Pt3TeS5 in Cm, +3% uniaxial strain along [010]; HSE06+D3(BJ); energy relative to the unstrained cell: 8.965 meV/atom; uniaxial stress, positive in tension: 5.307 GPa
wurtzite ZnTe, -1.5% uniaxial strain along [11-20]; LDA; energy relative to the unstrained cell: 1.466 meV/atom; uniaxial stress, positive in tension: -1.131 GPa
ScInAl2N4 in C2/m, -1% biaxial strain in the (001) plane; GGA-PBEsol; energy relative to the unstrained cell: 2.996 meV/atom; mean in-plane stress, positive in tension: -4.621 GPa
In3GaAl2N6 in P3m1, +2.4% biaxial strain in the (0001) plane, other dimensions held; r2SCAN+D3(BJ)-ATM; energy relative to the unstrained cell: 17.16 meV/atom; mean in-plane stress, positive in tension: 8.376 GPa
ZrGe2O6 in P-31m, +2.25% shear strain between [11-20] and [0001]; MACE-MPA-0 (machine-learned potential); energy relative to the unstrained cell: 2.134 meV/atom; shear stress: 2.804 GPa
Cd4S3Te in Cm, -1.5% uniaxial strain along [100], other dimensions held; LDA; energy relative to the unstrained cell: 1.560 meV/atom; uniaxial stress, positive in tension: -1.262 GPa
InGa4P4Sb in R3m, +2.25% shear strain between [11-20] and [1-100]; GGA-PBEsol; energy relative to the unstrained cell: 1.274 meV/atom; shear stress: 0.901 GPa
ZrMoZn4 in F-43m, -0.5% biaxial strain in the (111) plane; PET-OMat-S (machine-learned potential); energy relative to the unstrained cell: 0.560 meV/atom; mean in-plane stress, positive in tension: -1.203 GPa
Ba2LiAuAs2 in P-6m2, -1% biaxial strain in the (10-10) plane; PET-OMat-S (machine-learned potential); energy relative to the unstrained cell: 1.601 meV/atom; mean in-plane stress, positive in tension: -0.928 GPa
AlNbO4 in Cmmm, +2% biaxial strain in the (100) plane; r²SCAN; energy relative to the unstrained cell: 14.60 meV/atom; mean in-plane stress, positive in tension: 11.29 GPa
GaBNSb in P3m1, +3.6% biaxial strain in the (0001) plane, other dimensions held; r²SCAN; energy relative to the unstrained cell: 32.38 meV/atom; mean in-plane stress, positive in tension: 8.657 GPa
In2Al2NP3 in Pmm2, -1.5% uniaxial strain along [010]; r²SCAN; energy relative to the unstrained cell: 1.995 meV/atom; uniaxial stress, positive in tension: -2.152 GPa
In2GaAlP4 in Cm, -3.6% biaxial strain in the (100) plane, other dimensions held; PET-OMat-S (machine-learned potential); energy relative to the unstrained cell: 34.12 meV/atom; mean in-plane stress, positive in tension: -6.906 GPa
CaS3 in Aea2, -1.5% biaxial strain in the (001) plane; PET-OMAD-S (machine-learned potential); energy relative to the unstrained cell: 2.141 meV/atom; mean in-plane stress, positive in tension: -1.072 GPa
hexagonal-diamond Ge in P63/mmc, +0.8% biaxial strain in the (0001) plane; Tersoff (force field); energy relative to the unstrained cell: 1.638 meV/atom; mean in-plane stress, positive in tension: 1.431 GPa
delafossite CuGaO2 in R-3m, +1% biaxial strain in the (10-10) plane, other dimensions held; LDA; energy relative to the unstrained cell: 3.409 meV/atom; mean in-plane stress, positive in tension: 5.022 GPa